Simulation summary

formula & case & theory & remark & theoretical energy gap (counting any defect levels) [eV] \\
\hline
layered hexagonal (held flat) GaN with Mg on 8.33% of the cation sites and Ti on 8.33% of the cation sites & stress-free, one quasi-random Ga40Mg4Ti4N48 cell & HSE06 on r2SCAN+rVV10 geometries & this method missed its lab check & 2.72 \\